Boltzmann equation in the hybrid HSE06, with Mg's mass set to 65.4 gives MgTe$_3$Zn$_2$ in Cc, no. 9 (temperature: 300, mass of: Mg, mass: 65.4) a share of the heat-carrying phonons' scattering that is by four-phonon collisions at 300 K by the Boltzmann equation in HSE06, with one element's mass changed of 17.0 %, a free path beyond which half of the heat is carried at 300 K by the Boltzmann equation in HSE06, with one element's mass changed of 273.8 nm, a lattice thermal conductivity along a at 300 K by the Boltzmann equation in HSE06, with one element's mass changed of 11.28 W/(m K), a lattice thermal conductivity along b at 300 K by the Boltzmann equation in HSE06, with one element's mass changed of 10.42 W/(m K) and a lattice thermal conductivity along c at 300 K by the Boltzmann equation in HSE06, with one element's mass changed of 11.12 W/(m K).